When TaWMo₂Se₈ (space group Cm) is calculated with DFT-PBE (remark: doubtful), the density of states within about 0.4 eV of the Fermi level is 0.268 states/eV per atom.
When SnSi₅ (space group P3̄m1) is calculated with DFT (LDA), the density of states within about 0.4 eV of the Fermi level is 0.083 states/eV per atom.
We ran DFT-PBE on NbWHf2O8 (space group Cm) (on the lattice of NbWTi2O8) and found that its density of states within about 0.4 eV of the Fermi level is 0.175 states/eV per atom.
We ran PBE+D3(BJ) on WMoS₂Te₂ (space group Pm) (uniaxial strain ε = -0.8% along [010]) and found that its density of states within about 0.4 eV of the Fermi level is 0.323 states/eV per atom, its energy relative to the unstrained cell is 0.668 meV/atom and its uniaxial stress, positive in tension is -0.979 GPa.
When Ta₅Ge₃ (space group I4/mcm) (biaxially strained by +1.5% in the (001) plane) is calculated with AM05, the density of states within about 0.4 eV of the Fermi level is 0.401 states/eV per atom.
When TaPt₃SSe₇ (space group P3m1) is calculated with DFT (LDA), the density of states within about 0.4 eV of the Fermi level is 0.338 states/eV per atom.
When Ta₆AlSiC₄ (space group P6̄m2) is calculated with PW91, the density of states within about 0.4 eV of the Fermi level is 0.319 states/eV per atom.
When MnFe2Ni9 (space group P4/mmm) (+3% biaxial strain in the (110) plane) is calculated with DFT-PBE, the density of states within about 0.4 eV of the Fermi level is 0.844 states/eV per atom, the spin polarisation near the Fermi level is -40.08 % and the largest spin moment on one atom is 3.330 μB.
When Pd₈In₃Sn (space group P6̄m2) (under 4 GPa) is calculated with DFT (r2SCAN), the density of states within about 0.4 eV of the Fermi level is 0.356 states/eV per atom.
When Mo4S3Te5 (space group Pm) is calculated with rev-vdW-DF2, the density of states within about 0.4 eV of the Fermi level is 0.368 states/eV per atom.
We ran DFT-PBE on Mo₉PtNiCu (space group P4mm) (biaxially strained by +1.6% in the (001) plane) and found that its density of states within about 0.4 eV of the Fermi level is 0.780 states/eV per atom.
When HfRe₂ (space group P6₃/mmc) (biaxially strained by +0.75% in the (0001) plane) is calculated with DFT (r2SCAN), the density of states within about 0.4 eV of the Fermi level is 0.791 states/eV per atom, the energy relative to the unstrained cell is 2.604 meV/atom and the mean in-plane stress, positive in tension is 3.298 GPa.
We ran TPSS on WRu₃O₈ (space group Pmmm) (biaxially strained by -0.5% in the (001) plane) and found that its density of states within about 0.4 eV of the Fermi level is 0.710 states/eV per atom.
When Mg₄Cu₃O₇ (space group R3̄m) is calculated with DFT-PBE, the density of states within about 0.4 eV of the Fermi level is 0.442 states/eV per atom.
When SbB₃N₄ (space group Amm2) is calculated with rVV10, the density of states within about 0.4 eV of the Fermi level is 0.231 states/eV per atom.
We ran DFT (r2SCAN) on HfGeTi₂Se₈ (space group Pmm2) and found that its density of states within about 0.4 eV of the Fermi level is 0.219 states/eV per atom.
When δ3-MoN is calculated with optB88-vdW, the density of states within about 0.4 eV of the Fermi level is 0.387 states/eV per atom.
We ran DFT-PBEsol on Nb₄InC₃ (space group P6₃/mmc) (uniaxial strain ε = -1.6% along [0001]) and found that its density of states within about 0.4 eV of the Fermi level is 0.276 states/eV per atom, its energy relative to the unstrained cell is 3.519 meV/atom and its uniaxial stress, positive in tension is -5.276 GPa.
We ran SCAN on monoclinic Ag₂Te (remark: doubtful) and found that its density of states within about 0.4 eV of the Fermi level is 0.059 states/eV per atom.
We ran DFT (r2SCAN) on NaCl-type GdS (biaxially strained by +3% in the (112̄0) plane) (remark: doubtful) and found that its density of states within about 0.4 eV of the Fermi level is 0.490 states/eV per atom.
We ran DFT (r2SCAN) on Mo5B2Si (space group I4/mcm) and found that its density of states within about 0.4 eV of the Fermi level is 0.591 states/eV per atom.
We ran rev-vdW-DF2 on NbW2ReS8 (space group Pmm2) (-1.6% biaxial strain in the (010) plane) and found that its density of states within about 0.4 eV of the Fermi level is 0.387 states/eV per atom, its energy relative to the unstrained cell is 7.177 meV/atom and its mean in-plane stress, positive in tension is -3.586 GPa.
We ran vdW-DF on Pb3ZrNb2O9 (space group Pmm2) and found that its density of states within about 0.4 eV of the Fermi level is 0.263 states/eV per atom.
We ran DFT-PBEsol on Ta4Nb3C7 (space group R-3m) (-3% biaxial strain in the (0001) plane) and found that its density of states within about 0.4 eV of the Fermi level is 0.324 states/eV per atom, its energy relative to the unstrained cell is 41.66 meV/atom and its mean in-plane stress, positive in tension is -20.79 GPa.
We ran MS2 on Ga₄Al₂N₃As₃ (space group P3m1) (biaxially strained by -3% in the (0001) plane) and found that its density of states within about 0.4 eV of the Fermi level is 0.094 states/eV per atom.
When Na2V3S6Te (space group P-62m) (+3.38% shear strain between [0001] and [1-100]) is calculated with LAK, the density of states within about 0.4 eV of the Fermi level is 0.419 states/eV per atom.
We ran DFT-PBEsol on In₂AlN₂P (space group Pm) and found that its density of states within about 0.4 eV of the Fermi level is 0.065 states/eV per atom.
When HfZr₂TaO₈ (space group P4̄m2) (biaxially strained by -1% in the (100) plane) is calculated with DFT (LDA) (remark: doubtful), the density of states within about 0.4 eV of the Fermi level is 0.299 states/eV per atom.
We ran DFT-PBEsol on LaMn3Si2 (space group P6/mmm) (no spin) and found that its density of states within about 0.4 eV of the Fermi level is 1.577 states/eV per atom and its energy relative to the ferromagnetic start is 199.2 meV per Mn atom.
When ReW2O9 (space group P-3m1) (-3% uniaxial strain along [11-20]) is calculated with DFT-PBE, the density of states within about 0.4 eV of the Fermi level is 0.140 states/eV per atom, the energy relative to the unstrained cell is 8.747 meV/atom and the uniaxial stress, positive in tension is -6.643 GPa.
When Sn3Pb3C4Ge2 (space group P3m1) (at 4.5 GPa) is calculated with rev-vdW-DF2, the density of states within about 0.4 eV of the Fermi level is 0.200 states/eV per atom.
When ZnCuCo₄S₈ (space group F4̄3m) is calculated with DFT-PBE (remark: doubtful), the density of states within about 0.4 eV of the Fermi level is 0.360 states/eV per atom.